Q: What does r²SCAN+rVV10 give for the reaction O-SiMe(NMe2)2* + H2O → O-SiMe(NMe2)(OH)* + HNMe2 (co-reactant's ligand exchange; following O-H* + SiMe(NMe2)3 → O-SiMe(NMe2)2* + HNMe2; the grafted Si is bonded to one O of the surface) on α-cristobalite SiO2(101) surface with 4.9 single silanol groups/nm² (lateral cell size 1.63 nm²)?
A: The ZPE correction to the activation energy relative to the adsorbed state is 0.03 eV, the zero-point energy correction to the transition-state energy relative to the separated reactants is 0.13 eV, the zero-point energy correction to the adsorption energy before reaction is 0.10 eV and the zero-point vibrational energy (ZPVE) correction to the energy of reaction, from separated reactants to separated products is 0.17 eV.

Task: estimate the r²SCAN+rVV10 result for the reaction AlCl3(g) → AlCl2* + Cl* (dissociative adsorption) at two bonded surface atoms (bare Ge and bare Ge) on otherwise H-covered Ge(110) (1.36 nm² cell).
Answer: ZPE correction to the activation barrier, relative to the adsorbed state -0.01 eV, zero-point energy correction to the transition-state energy relative to the separated reactants 0.03 eV, zero-point energy correction to the adsorption energy before reaction 0.04 eV and ΔZPE of reaction (separated reactants → product) 0.03 eV